Relaxed structures from a DFT study of S on Mo's site at the ⟨100⟩ edge dislocation in Mo (Im-3m)

They can include metastable forms and reference structures, such as a clean host or a free molecule. Learned potentials proposed many of the starting structures, and made any amorphous part.

The defect in the dipole's cell (Mo587S), relaxed in PBEsol with the first 382 atoms held:
588
Lattice="33.1361 0 0 0.0801 30.9729 2.2131 0 0 8.8525" pbc="T T T"
Mo 2.434 0.115 2.214
Mo 15.677 0.063 2.215
Mo 5.752 0.269 2.214
Mo 12.323 0.321 2.215
Mo 9.05 0.395 2.215
Mo 23.997 1.814 2.214
Mo 20.755 1.873 2.214
Mo 27.247 1.895 2.215
Mo 30.522 2.029 2.214
Mo 17.471 2.063 2.214
Mo 0.67 2.172 2.214
Mo 3.99 2.324 2.214
Mo 14.122 2.3 2.215
Mo 7.349 2.524 2.214
Mo 10.694 2.629 2.215
Mo 22.416 4.029 2.215
Mo 25.617 4.036 2.215
Mo 19.206 4.133 2.215
Mo 28.83 4.128 2.214
Mo 15.973 4.303 2.215
Mo 32.056 4.253 2.214
Mo 2.166 4.386 2.214
Mo 5.458 4.538 2.214
Mo 12.685 4.525 2.216
Mo 8.857 4.796 2.215
Mo 24.039 6.228 2.215
Mo 20.884 6.273 2.215
Mo 27.196 6.273 2.215
Mo 17.724 6.394 2.215
Mo 30.359 6.372 2.214
Mo 0.39 6.494 2.215
Mo 3.573 6.622 2.215
Mo 11.289 6.626 2.218
Mo 14.548 6.554 2.215
Mo 6.757 6.777 2.215
Mo 19.416 8.543 2.215
Mo 22.511 8.459 2.215
Mo 25.614 8.457 2.215
Mo 28.721 8.528 2.214
Mo 31.82 8.642 2.214
Mo 16.344 8.687 2.215
Mo 1.76 8.773 2.214
Mo 13.34 8.846 2.216
Mo 4.787 8.926 2.214
Mo 7.712 9.121 2.216
Mo 10.466 9.086 2.216
Mo 21.018 10.728 2.215
Mo 24.078 10.677 2.214
Mo 27.144 10.715 2.214
Mo 30.202 10.817 2.214
Mo 17.98 10.856 2.215
Mo 0.104 10.951 2.214
Mo 14.979 11.032 2.215
Mo 3.113 11.105 2.214
Mo 12.019 11.245 2.215
Mo 6.087 11.284 2.215
Mo 9.059 11.44 2.216
Mo 31.664 13.139 2.214
Mo 16.539 13.212 2.215
Mo 1.531 13.295 2.214
Mo 13.554 13.409 2.215
Mo 4.524 13.46 2.214
Mo 7.526 13.598 2.215
Mo 10.556 13.59 2.215
Mo 33.128 15.487 2.214
Mo 2.993 15.645 2.214
Mo 15.066 15.583 2.214
Mo 6.005 15.781 2.215
Mo 9.036 15.83 2.215
Mo 12.066 15.757 2.214
Mo 1.456 17.835 2.215
Mo 13.58 17.935 2.214
Mo 4.477 17.969 2.215
Mo 10.555 18.044 2.214
Mo 7.514 18.054 2.215
Mo 2.918 20.157 2.215
Mo 12.102 20.246 2.214
Mo 5.977 20.26 2.215
Mo 9.043 20.297 2.214
Mo 4.4 22.446 2.214
Mo 7.506 22.517 2.214
Mo 10.61 22.515 2.213
Mo 2.761 24.602 2.214
Mo 5.925 24.702 2.214
Mo 9.081 24.747 2.214
Mo 12.236 24.702 2.214
Mo 1.064 26.721 2.214
Mo 4.29 26.847 2.214
Mo 13.915 26.841 2.214
Mo 7.504 26.938 2.214
Mo 10.705 26.945 2.214
Mo 32.45 28.802 2.214
Mo 2.599 28.945 2.214
Mo 15.65 28.911 2.214
Mo 5.874 29.08 2.214
Mo 12.366 29.101 2.214
Mo 9.124 29.161 2.214
Mo 17.444 30.911 2.214
Mo 30.687 30.859 2.214
Mo 0.778 0.038 4.427
Mo 4.091 0.192 4.427
Mo 13.983 0.196 4.428
Mo 7.407 0.346 4.428
Mo 10.68 0.395 4.428
Mo 22.375 1.824 4.427
Mo 25.617 1.842 4.427
Mo 19.115 1.961 4.427
Mo 28.881 1.958 4.428
Mo 32.161 2.1 4.427
Mo 2.322 2.247 4.427
Mo 15.801 2.174 4.428
Mo 5.661 2.414 4.427
Mo 12.339 2.514 4.428
Mo 9 2.595 4.428
Mo 24.013 4.018 4.428
Mo 20.811 4.069 4.428
Mo 27.222 4.077 4.428
Mo 17.583 4.215 4.428
Mo 30.44 4.188 4.428
Mo 0.538 4.319 4.428
Mo 14.342 4.405 4.428
Mo 3.791 4.456 4.427
Mo 7.144 4.661 4.428
Mo 10.455 4.899 4.429
Mo 22.459 6.238 4.428
Mo 25.615 6.241 4.428
Mo 19.301 6.326 4.428
Mo 28.774 6.317 4.427
Mo 31.938 6.432 4.428
Mo 16.128 6.475 4.428
Mo 1.97 6.557 4.427
Mo 12.932 6.615 4.43
Mo 5.148 6.69 4.428
Mo 8.415 6.878 4.427
Mo 24.06 8.447 4.428
Mo 20.96 8.493 4.428
Mo 27.167 8.486 4.428
Mo 17.872 8.609 4.428
Mo 30.271 8.582 4.427
Mo 0.225 8.705 4.427
Mo 3.281 8.844 4.428
Mo 14.824 8.769 4.429
Mo 11.86 8.926 4.429
Mo 6.259 9.002 4.428
Mo 9.098 9.301 4.43
Mo 22.546 10.692 4.428
Mo 25.611 10.685 4.427
Mo 19.496 10.786 4.428
Mo 28.675 10.76 4.427
Mo 16.474 10.94 4.428
Mo 31.725 10.88 4.427
Mo 1.613 11.026 4.427
Mo 13.495 11.123 4.428
Mo 4.602 11.191 4.428
Mo 7.555 11.398 4.428
Mo 10.557 11.389 4.429
Mo 0.031 13.216 4.427
Mo 15.046 13.31 4.428
Mo 3.028 13.378 4.427
Mo 6.022 13.54 4.428
Mo 12.062 13.508 4.428
Mo 9.043 13.622 4.428
Mo 1.492 15.567 4.427
Mo 4.498 15.715 4.428
Mo 13.567 15.676 4.427
Mo 7.518 15.821 4.428
Mo 10.553 15.811 4.428
Mo 2.965 17.906 4.428
Mo 5.994 18.022 4.428
Mo 12.071 18.002 4.427
Mo 9.035 18.062 4.428
Mo 4.446 20.214 4.428
Mo 7.51 20.289 4.427
Mo 10.575 20.283 4.427
Mo 2.85 22.392 4.428
Mo 5.954 22.488 4.427
Mo 9.06 22.527 4.427
Mo 12.161 22.481 4.427
Mo 4.346 24.657 4.427
Mo 7.506 24.734 4.427
Mo 10.661 24.736 4.427
Mo 2.68 26.786 4.427
Mo 5.898 26.898 4.427
Mo 12.31 26.905 4.427
Mo 9.107 26.956 4.427
Mo 0.96 28.874 4.427
Mo 4.24 29.016 4.427
Mo 14.005 29.014 4.428
Mo 7.503 29.132 4.427
Mo 10.745 29.151 4.428
Mo 32.342 30.936 4.427
Mo 2.434 0.115 6.641
Mo 15.677 0.063 6.641
Mo 5.753 0.269 6.64
Mo 12.323 0.321 6.641
Mo 9.05 0.395 6.641
Mo 23.997 1.814 6.641
Mo 20.755 1.873 6.64
Mo 27.247 1.895 6.641
Mo 30.522 2.029 6.641
Mo 17.471 2.063 6.641
Mo 0.67 2.172 6.641
Mo 3.99 2.324 6.64
Mo 14.122 2.3 6.641
Mo 7.349 2.524 6.641
Mo 10.694 2.629 6.641
Mo 22.416 4.029 6.641
Mo 25.617 4.036 6.641
Mo 19.206 4.133 6.641
Mo 28.83 4.128 6.641
Mo 15.973 4.303 6.641
Mo 32.056 4.253 6.641
Mo 2.166 4.386 6.641
Mo 5.458 4.538 6.64
Mo 12.685 4.525 6.642
Mo 8.857 4.797 6.641
Mo 24.039 6.228 6.641
Mo 20.884 6.273 6.641
Mo 27.196 6.273 6.641
Mo 17.724 6.394 6.641
Mo 30.359 6.372 6.64
Mo 0.39 6.494 6.641
Mo 3.573 6.622 6.641
Mo 11.289 6.626 6.643
Mo 14.548 6.554 6.642
Mo 6.757 6.777 6.641
Mo 19.416 8.543 6.641
Mo 22.511 8.459 6.641
Mo 25.614 8.457 6.641
Mo 28.721 8.528 6.641
Mo 31.82 8.642 6.64
Mo 16.344 8.687 6.642
Mo 1.76 8.773 6.64
Mo 13.34 8.846 6.643
Mo 4.787 8.926 6.641
Mo 7.712 9.121 6.642
Mo 10.466 9.086 6.643
Mo 21.018 10.728 6.641
Mo 24.078 10.677 6.641
Mo 27.144 10.715 6.64
Mo 30.202 10.817 6.64
Mo 17.98 10.856 6.641
Mo 0.104 10.951 6.64
Mo 14.979 11.032 6.641
Mo 3.113 11.105 6.64
Mo 12.019 11.245 6.641
Mo 6.087 11.284 6.641
Mo 9.059 11.44 6.642
Mo 31.664 13.139 6.64
Mo 16.539 13.212 6.641
Mo 1.531 13.295 6.64
Mo 13.554 13.409 6.641
Mo 4.524 13.46 6.64
Mo 7.526 13.598 6.641
Mo 10.556 13.59 6.641
Mo 33.128 15.487 6.64
Mo 2.993 15.645 6.641
Mo 15.066 15.583 6.64
Mo 6.005 15.781 6.641
Mo 9.036 15.83 6.641
Mo 12.066 15.757 6.641
Mo 1.456 17.835 6.641
Mo 13.58 17.935 6.64
Mo 4.477 17.969 6.641
Mo 10.555 18.044 6.64
Mo 7.514 18.054 6.641
Mo 2.918 20.157 6.641
Mo 12.102 20.246 6.64
Mo 5.977 20.26 6.641
Mo 9.043 20.297 6.64
Mo 4.4 22.446 6.641
Mo 7.506 22.517 6.64
Mo 10.61 22.515 6.64
Mo 2.761 24.602 6.641
Mo 5.925 24.702 6.64
Mo 9.081 24.747 6.64
Mo 12.236 24.702 6.64
Mo 1.064 26.721 6.64
Mo 4.29 26.847 6.64
Mo 13.915 26.841 6.64
Mo 7.504 26.938 6.64
Mo 10.705 26.945 6.64
Mo 32.45 28.802 6.641
Mo 2.599 28.945 6.64
Mo 15.65 28.911 6.64
Mo 5.874 29.08 6.64
Mo 12.366 29.101 6.641
Mo 9.124 29.161 6.64
Mo 17.444 30.911 6.64
Mo 30.687 30.859 6.641
Mo 0.778 0.038 8.854
Mo 4.091 0.192 8.854
Mo 13.983 0.196 8.854
Mo 7.407 0.346 8.854
Mo 10.68 0.395 8.855
Mo 22.375 1.824 8.854
Mo 25.617 1.842 8.854
Mo 19.115 1.961 8.854
Mo 28.881 1.958 8.855
Mo 32.161 2.1 8.854
Mo 2.322 2.247 8.854
Mo 15.801 2.174 8.855
Mo 5.661 2.414 8.854
Mo 12.339 2.514 8.855
Mo 9 2.595 8.855
Mo 24.013 4.018 8.855
Mo 20.811 4.069 8.854
Mo 27.222 4.077 8.854
Mo 17.583 4.215 8.854
Mo 30.44 4.188 8.854
Mo 0.538 4.319 8.854
Mo 14.341 4.405 8.855
Mo 3.791 4.456 8.854
Mo 7.144 4.661 8.855
Mo 10.456 4.897 8.856
Mo 22.459 6.238 8.855
Mo 25.615 6.241 8.855
Mo 19.301 6.326 8.855
Mo 28.774 6.317 8.854
Mo 31.938 6.432 8.855
Mo 16.128 6.475 8.855
Mo 1.97 6.557 8.854
Mo 12.932 6.615 8.857
Mo 5.148 6.69 8.855
Mo 8.415 6.878 8.854
Mo 24.06 8.447 8.855
Mo 20.96 8.493 8.855
Mo 27.167 8.486 8.854
Mo 17.872 8.609 8.855
Mo 30.271 8.582 8.854
Mo 0.225 8.705 8.854
Mo 3.281 8.844 8.854
Mo 14.824 8.769 8.856
Mo 11.86 8.926 8.856
Mo 6.259 9.002 8.855
Mo 9.098 9.301 8.856
Mo 22.546 10.692 8.854
Mo 25.611 10.685 8.854
Mo 19.496 10.786 8.855
Mo 28.675 10.76 8.854
Mo 16.474 10.94 8.855
Mo 31.725 10.88 8.854
Mo 1.613 11.026 8.854
Mo 13.495 11.123 8.855
Mo 4.602 11.192 8.854
Mo 7.555 11.398 8.854
Mo 10.557 11.389 8.855
Mo 0.031 13.216 8.854
Mo 15.046 13.31 8.855
Mo 3.028 13.378 8.854
Mo 6.022 13.54 8.855
Mo 12.062 13.508 8.855
Mo 9.043 13.622 8.855
Mo 1.492 15.567 8.854
Mo 4.498 15.715 8.855
Mo 13.567 15.676 8.854
Mo 7.518 15.821 8.855
Mo 10.553 15.811 8.854
Mo 2.965 17.906 8.854
Mo 5.994 18.022 8.855
Mo 12.071 18.002 8.854
Mo 9.035 18.062 8.854
Mo 4.446 20.214 8.854
Mo 7.51 20.289 8.854
Mo 10.575 20.283 8.854
Mo 2.85 22.392 8.854
Mo 5.954 22.488 8.854
Mo 9.06 22.527 8.854
Mo 12.161 22.481 8.854
Mo 4.346 24.657 8.854
Mo 7.506 24.734 8.854
Mo 10.661 24.736 8.853
Mo 2.68 26.786 8.854
Mo 5.898 26.898 8.854
Mo 12.31 26.905 8.854
Mo 9.107 26.956 8.854
Mo 0.96 28.874 8.854
Mo 4.24 29.016 8.854
Mo 14.005 29.014 8.854
Mo 7.503 29.132 8.854
Mo 10.745 29.151 8.854
Mo 32.342 30.936 8.854
Mo 22.741 21.912 2.135
Mo 22.564 12.932 2.214
Mo 25.606 12.92 2.214
Mo 19.54 13.043 2.215
Mo 28.643 13.005 2.214
Mo 24.083 15.144 2.211
Mo 21.054 15.227 2.21
Mo 27.115 15.194 2.21
Mo 30.127 15.332 2.213
Mo 18.056 15.401 2.212
Mo 22.559 17.385 2.209
Mo 25.598 17.366 2.21
Mo 28.593 17.517 2.214
Mo 19.575 17.585 2.211
Mo 31.586 17.682 2.214
Mo 16.588 17.771 2.213
Mo 27.029 19.687 2.22
Mo 21.131 19.759 2.216
Mo 29.998 19.875 2.214
Mo 18.165 19.958 2.212
Mo 33.011 20.025 2.214
Mo 15.153 20.121 2.213
Mo 25.387 21.804 2.176
Mo 19.844 22.144 2.202
Mo 28.306 22.051 2.206
Mo 31.346 22.201 2.212
Mo 1.297 22.333 2.215
Mo 16.803 22.288 2.21
Mo 13.713 22.43 2.213
Mo 26.329 24.182 2.218
Mo 29.531 24.349 2.215
Mo 18.581 24.421 2.216
Mo 21.851 24.371 2.213
Mo 32.722 24.478 2.215
Mo 15.402 24.575 2.214
Mo 24.289 26.155 2.207
Mo 27.642 26.422 2.21
Mo 20.423 26.458 2.211
Mo 30.948 26.584 2.213
Mo 17.146 26.668 2.214
Mo 22.426 28.332 2.207
Mo 25.767 28.444 2.21
Mo 29.124 28.645 2.215
Mo 18.991 28.677 2.214
Mo 24.069 30.574 2.214
Mo 20.797 30.651 2.214
Mo 27.367 30.702 2.214
Mo 24.067 19.495 2.27
Mo 24.085 12.913 4.427
Mo 21.049 12.975 4.427
Mo 27.127 12.952 4.427
Mo 18.036 13.122 4.428
Mo 30.156 13.068 4.427
Mo 22.566 15.169 4.427
Mo 25.601 15.155 4.427
Mo 19.553 15.307 4.427
Mo 28.622 15.258 4.427
Mo 31.627 15.409 4.428
Mo 16.562 15.493 4.427
Mo 24.078 17.353 4.427
Mo 27.099 17.428 4.427
Mo 21.061 17.474 4.426
Mo 30.09 17.6 4.428
Mo 18.083 17.678 4.426
Mo 33.088 17.761 4.428
Mo 15.09 17.86 4.427
Mo 22.558 19.585 4.426
Mo 25.581 19.565 4.428
Mo 28.518 19.788 4.428
Mo 19.645 19.874 4.426
Mo 16.661 20.041 4.426
Mo 31.504 19.952 4.428
Mo 1.394 20.095 4.428
Mo 13.63 20.19 4.427
Mo 24.021 21.651 4.426
Mo 26.826 21.978 4.428
Mo 21.32 22.073 4.424
Mo 29.812 22.132 4.429
Mo 18.338 22.211 4.425
Mo 32.884 22.269 4.428
Mo 15.266 22.363 4.427
Mo 24.689 24.085 4.429
Mo 27.951 24.279 4.428
Mo 20.206 24.368 4.424
Mo 31.138 24.414 4.428
Mo 1.178 24.541 4.427
Mo 17.003 24.494 4.427
Mo 13.823 24.645 4.427
Mo 22.675 26.073 4.426
Mo 25.969 26.309 4.428
Mo 29.317 26.512 4.428
Mo 18.771 26.571 4.426
Mo 32.576 26.653 4.427
Mo 15.537 26.757 4.427
Mo 24.121 28.371 4.427
Mo 20.779 28.457 4.426
Mo 27.456 28.552 4.428
Mo 30.795 28.725 4.428
Mo 17.315 28.801 4.427
Mo 22.441 30.572 4.427
Mo 25.713 30.624 4.427
Mo 19.137 30.779 4.427
Mo 29.027 30.779 4.428
Mo 22.564 12.932 6.641
Mo 25.606 12.92 6.641
Mo 19.54 13.043 6.641
Mo 28.644 13.005 6.64
Mo 24.082 15.144 6.643
Mo 21.055 15.227 6.644
Mo 27.115 15.194 6.644
Mo 30.127 15.333 6.642
Mo 18.056 15.401 6.642
Mo 22.559 17.386 6.644
Mo 25.598 17.366 6.644
Mo 28.592 17.517 6.642
Mo 19.575 17.585 6.642
Mo 31.587 17.682 6.642
Mo 16.588 17.772 6.64
Mo 24.066 19.495 6.583
Mo 27.028 19.686 6.635
Mo 21.129 19.759 6.637
Mo 29.997 19.874 6.643
Mo 18.165 19.958 6.64
Mo 33.011 20.025 6.642
Mo 15.153 20.121 6.64
Mo 19.843 22.144 6.646
Mo 31.346 22.201 6.644
Mo 1.297 22.333 6.64
Mo 16.803 22.288 6.642
Mo 13.713 22.429 6.64
Mo 26.329 24.182 6.638
Mo 29.53 24.349 6.641
Mo 18.58 24.421 6.635
Mo 21.85 24.372 6.633
Mo 32.722 24.478 6.64
Mo 15.402 24.575 6.639
Mo 24.291 26.155 6.648
Mo 27.642 26.422 6.646
Mo 20.421 26.458 6.64
Mo 30.948 26.584 6.642
Mo 17.145 26.668 6.64
Mo 22.426 28.331 6.647
Mo 25.768 28.444 6.645
Mo 29.124 28.644 6.641
Mo 18.99 28.677 6.639
Mo 24.07 30.574 6.641
Mo 20.797 30.651 6.639
Mo 27.367 30.702 6.641
Mo 25.387 21.804 6.681
Mo 22.74 21.912 6.712
Mo 28.305 22.051 6.651
Mo 24.085 12.915 8.853
Mo 21.048 12.977 8.854
Mo 27.127 12.954 8.853
Mo 18.037 13.125 8.854
Mo 30.156 13.07 8.853
Mo 22.566 15.166 8.853
Mo 25.602 15.152 8.853
Mo 19.553 15.306 8.853
Mo 28.623 15.257 8.854
Mo 31.629 15.409 8.854
Mo 16.561 15.494 8.854
Mo 24.076 17.366 8.853
Mo 27.088 17.439 8.853
Mo 21.071 17.485 8.853
Mo 30.084 17.601 8.855
Mo 18.087 17.678 8.853
Mo 33.085 17.761 8.854
Mo 15.091 17.86 8.853
Mo 25.505 19.64 8.854
Mo 22.618 19.656 8.852
Mo 28.486 19.779 8.854
Mo 19.68 19.88 8.852
Mo 16.677 20.041 8.853
Mo 31.49 19.951 8.854
Mo 1.39 20.094 8.854
Mo 13.636 20.189 8.853
S 24.044 21.643 8.852
Mo 26.803 21.985 8.854
Mo 21.367 22.125 8.85
Mo 29.799 22.127 8.854
Mo 18.352 22.214 8.852
Mo 32.882 22.269 8.854
Mo 15.266 22.362 8.853
Mo 24.605 23.963 8.855
Mo 27.953 24.277 8.854
Mo 20.186 24.375 8.851
Mo 31.135 24.413 8.854
Mo 1.178 24.541 8.853
Mo 16.996 24.495 8.853
Mo 13.823 24.645 8.853
Mo 22.676 26.021 8.851
Mo 25.93 26.279 8.854
Mo 29.309 26.511 8.854
Mo 18.763 26.575 8.852
Mo 32.576 26.652 8.854
Mo 15.537 26.757 8.853
Mo 24.117 28.368 8.853
Mo 20.777 28.461 8.852
Mo 27.451 28.547 8.854
Mo 30.796 28.725 8.854
Mo 17.313 28.801 8.853
Mo 22.441 30.574 8.853
Mo 25.713 30.624 8.854
Mo 19.138 30.778 8.853
Mo 29.025 30.777 8.854
